## m-HfO2, substitutional Ru impurity at the Hf site (Ru_Hf), charge -1, spin 1/2, about C1 symmetry, nucleus: Ru with 6 O at 1.99 to 2.23 Å, part of the defect and with the most spin
r2SCAN on HSE06 geometries results
remark: transition-metal guests' couplings missed their lab check; the orbital term is left out, and may be large
isotropic HFCC of ¹⁰¹Ru: 90.8 MHz
b(¹⁰¹Ru) [A∥ = a + 2b]: -23.0 MHz